Computed values

Within GGA-PBEsol, Y₂La [No. 187] is found to have a unit cell dimension a of 3.609 Å, a cell length c of 17.22 Å, a density ρ of 5.416 g/cc, a mean nearest-neighbour (NN) spacing of 3.522 Å, a minimum first-shell coordination distance d_min of Y of 3.470 Å and a longest Y–neighbour distance in the first coordination sphere of 3.609 Å.
TiNbSi2 [Immm] (-3.6% uniaxial strain along [010]) was studied in GGA-PBEsol, where its unit cell dimension a equals 3.556 Å, its b-axis lattice constant equals 4.317 Å, its cell length c equals 7.602 Å, its density ρ equals 5.604 g/cc, its mean nearest-neighbour (NN) spacing equals 2.593 Å and its minimum first-shell coordination distance d_min of Nb equals 2.622 Å.
Within PBE+D3(BJ), ordered Si₀.₅Ge₀.₅NF [No. 65] (at 4.5 GPa) is found to have a unit cell dimension a of 5.806 Å, a b-axis lattice constant of 7.130 Å, a cell length c of 2.835 Å, a density ρ of 4.718 g/cc, a mean nearest-neighbour (NN) spacing of 1.867 Å and a longest N–neighbour distance in the first coordination sphere of 1.810 Å.
Within GGA-PBEsol, anti-CdI2-type tungsten hemicarbide is found to have a unit cell dimension a of 3.032 Å, a cell length c of 4.649 Å, a density ρ of 17.04 g/cc, a mean nearest-neighbour (NN) spacing of 2.113 Å, a minimum first-shell coordination distance d_min of W of 2.113 Å and a longest W–neighbour distance in the first coordination sphere of 2.113 Å. Experimentally, it has a = 2.98, c = 4.71 Å (Cd(OH)2 type, electron diffraction) and a density of 17.34 g/cm³ (Mo2C type, x-ray).
Within GGA-PBE, GaIn₅As₆ [No. 6] (+1.5% biaxial strain in the (010) plane) is found to have a unit cell dimension a of 7.599 Å, a b-axis lattice constant of 4.275 Å, a cell length c of 10.74 Å, a density ρ of 5.203 g/cc, a mean nearest-neighbour (NN) spacing of 2.632 Å and a minimum first-shell coordination distance d_min of Ga of 2.541 Å.
Within GGA-PBEsol, CuAu-ordered GaAs₀.₅Sb₀.₅ is found to have a unit cell dimension a of 4.178 Å, a cell length c of 5.901 Å, a density ρ of 5.420 g/cc and a mean nearest-neighbour (NN) spacing of 2.531 Å.
Within GGA-PBE, PdCo₃Si₄ [No. 146] is found to have a unit cell dimension a of 6.389 Å, a cell length c of 7.957 Å, a density ρ of 7.005 g/cc and a mean nearest-neighbour (NN) spacing of 2.349 Å.
Within rev-vdW-DF2, GeBi2Sb2Te7 [P3m1] (-1% biaxial strain in the (0001) plane) is found to have a unit cell dimension a of 4.304 Å, a cell length c of 24.08 Å, a density ρ of 6.996 g/cc, a mean nearest-neighbour (NN) spacing of 3.045 Å, a minimum first-shell coordination distance d_min of Sb of 3.022 Å and a longest Sb–neighbour distance in the first coordination sphere of 3.191 Å.